Formula, Space group, System, Theory, Interatomic separation r(Ge-Sb) for the 4 Sb atoms closest to Ge [Å]
zinc-blende GaSb, F-43m, "point defect Ge_{Ga}, charge state +1", PBEsol, 2.68